First-principles data

Ni2Al3 (P-3m1), I trapped at a vacancy of Al, the lowest of the inequivalent Al sites, I next to 5 Ni and 6 Al / RPBE on rescaled r2SCAN geometries (remark: not checked against measurements; the lowest interstitial has a host atom off its site, which may take a high barrier to reach; in the undisturbed crystal it would dissolve less, bind to vacancies much more strongly and perhaps move faster; includes the vacancy's move to another kind of site) / ZPE-uncorrected E<sub>bind</sub>(I_i–vacancy) with attraction taken as positive: 3.69 eV / I–vacancy binding energy (relative to interstitial I, positive for attraction, with r2SCAN ZPE correction): 3.68 eV
HfN (Fm-3m), V_Hf–I complex, I adjacent to 6 N and 12 Hf / PBEsol on rescaled r2SCAN geometries (remark: not checked against measurements; the lowest interstitial has a host atom off its site, which may take a high barrier to reach; the small cell strains the interstitial, raising its energy) / ZPE-uncorrected E<sub>bind</sub>(I_i–vacancy) with attraction taken as positive: 7.11 eV / I–vacancy binding energy (relative to interstitial I, positive for attraction, with r2SCAN ZPE correction): 7.13 eV
TaN (P-6m2), V_N–I complex, I adjacent to 6 Ta and 8 N / r2SCAN+rVV10 on rescaled r2SCAN geometries (remark: not checked against measurements; the small cell strains the interstitial, raising its energy; the small cell strains the trapped impurity, raising its energy) / ZPE-uncorrected E<sub>bind</sub>(I_i–vacancy) with attraction taken as positive: 8.54 eV / I–vacancy binding energy (relative to interstitial I, positive for attraction, with r2SCAN ZPE correction): 8.53 eV
OsAl (Pm-3m), V_Al–I complex, I adjacent to 8 Os and 6 Al / RPBE on rescaled r2SCAN geometries (remark: not checked against measurements; the lowest interstitial has a host atom off its site, which may take a high barrier to reach; the small cell strains the interstitial, raising its energy; the lone vacancy reconstructs, with one Os atom moved from its own site to a site of Al) / ZPE-uncorrected E<sub>bind</sub>(I_i–vacancy) with attraction taken as positive: 8.05 eV / I–vacancy binding energy (relative to interstitial I, positive for attraction, with r2SCAN ZPE correction): 8.05 eV
Ni (Fm-3m), I bound to a monovacancy, ferromagnetic phase, 12 Ni in the first coordination shell of I / PBEsol on rescaled RPBE geometries (remark: not checked against measurements; the lowest interstitial has a host atom off its site, which may take a high barrier to reach; in the undisturbed crystal it would dissolve less, bind to vacancies more strongly and perhaps move faster; the small cell strains the interstitial, raising its energy) / ZPE-uncorrected E<sub>bind</sub>(I_i–vacancy) with attraction taken as positive: 6.25 eV / energy released on trapping interstitial iodine at the vacancy (positive if exothermic, with RPBE zero-point correction): 6.25 eV